Calculated properties

The etch step CF4(g) → CF3 (on 1 O) + F (on 1 Hf) (CF4 breaking its C-F bond) on a-HfO₂ surface, no adsorbates (lateral cell area of 1.19 nm²) was studied in r2SCAN+rVV10 (remark: one patch of a glass that a learned potential made), where its TS Bader partial charge on the reacting O atom equals -1.29 e, its TS Bader partial charge on the reacting Hf atom equals 2.74 e, its TS Bader partial charge on the reacting C atom equals 2.55 e and its TS Bader partial charge on the reacting F atom equals -0.67 e.
Within r2SCAN+rVV10, the reaction O-[C4H12NSi]* + WF6 → O-WF5* + [C4H12NSi]F at a full inhibitor layer of bis(dimethylamino)dimethylsilane (bound by SiMe2(NMe2)2 + H* → SiC4H12N* + C2H7N; 2.1 per nm²) on amorphous SiO₂ surface bearing 4.1 OH groups per nm² (lateral cell area: 1.45 nm²) (remark: one patch of a glass that a learned potential made; the slab has a lower form) is found to have a partial charge of the reacting O atom at the transition state from Bader analysis of -1.50 e, a partial charge of the reacting Si atom at the transition state from Bader analysis of 3.03 e, a partial charge of the reacting W atom at the transition state from Bader analysis of 3.43 e and a partial charge of the reacting F atom at the transition state from Bader analysis of -0.72 e.
Within r2SCAN+rVV10, the reaction Mo(CO)6 → Mo(CO)5* + CO at a full inhibitor layer of butylamine (bound by BuNH2 + OH* → C4H10N* + H2O; 3.6 per nm²) on amorphous Al₂O₃ surface bearing 7.2 OH groups per nm² (lateral cell area: 1.11 nm²) (remark: an unconfirmed saddle; one patch of a glass that a learned potential made; the slab has a lower form) is found to have a partial charge of the reacting O atom at the transition state from Bader analysis of -1.41 e, a partial charge of the reacting Mo atom at the transition state from Bader analysis of 1.47 e and a partial charge of the reacting C atom at the transition state from Bader analysis of 1.13 e.
Within r2SCAN+rVV10, the reaction O-[C3H9Si]* + HfCl4 → O-HfCl3* + [C3H9Si]Cl at a full inhibitor layer of (dimethylamino)trimethylsilane (bound by SiMe3(NMe2) + H* → SiC3H9* + C2H7N; 3.4 per nm²), less one molecule per cell, on amorphous TiO₂ surface bearing 4.1 OH groups per nm² (lateral cell area: 1.46 nm²) (remark: one patch of a glass that a learned potential made) is found to have a partial charge of the reacting O atom at the transition state from Bader analysis of -1.28 e, a partial charge of the reacting Si atom at the transition state from Bader analysis of 2.90 e, a partial charge of the reacting Hf atom at the transition state from Bader analysis of 2.55 e and a partial charge of the reacting Cl atom at the transition state from Bader analysis of -0.69 e.